Simulation summary

1. copper indium sulfide (P63/mmc), Ge_In defect, 1 out of 8: GGA-PBEsol a 3.839 angstrom, c lattice constant 13.91 angstrom, mean dopant–neighbour distance over the 6 closest atoms 2.557 angstrom, atomic volume change ΔΩ/Ω0 -1.139 %
2. B27 titanium monosilicide, Ta_Ti defect, Ta doping level: 12.5%: GGA-PBE a 6.521 angstrom, lattice parameter b 3.660 angstrom, c lattice constant 5.016 angstrom, mean dopant–neighbour distance over the 7 closest atoms 2.649 angstrom, atomic volume change ΔΩ/Ω0 0.258 %
3. Ru2PtNi (Pmmm): r²SCAN a 2.666 angstrom, lattice parameter b 3.791 angstrom, c lattice constant 5.278 angstrom, ρ_calc 14.19 g/cm³, mean nearest-neighbour distance 2.528 angstrom, shortest interatomic distance 2.429 angstrom
4. In2AlGaO6 (Cm): GGA-PBEsol a 12.93 angstrom, lattice parameter b 3.202 angstrom, c lattice constant 5.971 angstrom, ρ_calc 5.790 g/cm³, mean nearest-neighbour distance 1.873 angstrom, interaxial angle β in the conventional cell 101.4 degrees